At the r²SCAN+rVV10 with HSE06 band edges level, the potassium peroxide (111) (Cmce)/ZnPtF6(01-12) (R-3) heterojunction shows a valence band offset ΔEv (positive if lower in ZnPtF6) of 2.31 eV and a conduction band offset ΔEc (positive if lower in ZnPtF6) of 2.28 eV.
At the r²SCAN+rVV10 with HSE06 band edges level, the potassium bromide (100) (Fm-3m)/gallium antimonide (110) (F-43m) heterojunction shows a valence band offset ΔEv (positive if lower in GaSb) of -2.94 eV and a conduction band offset ΔEc (positive if lower in GaSb) of 1.96 eV.
According to r²SCAN+rVV10 with HSE06 band edges, the indium arsenide (110) (F-43m)/copper aluminum ditelluride (110) (I-42d) heterojunction has a valence band offset ΔEv (positive if lower in CuAlTe2) of 0.09 eV.
At the r²SCAN+rVV10 with HSE06 band edges level, the molybdenum trioxide (100) (Pnma)/cadmium diphosphide (100) (Pna21) heterojunction shows a valence band offset ΔEv (positive if lower in CdP2) of -1.77 eV and a conduction band offset ΔEc (positive if lower in CdP2) of -0.69 eV.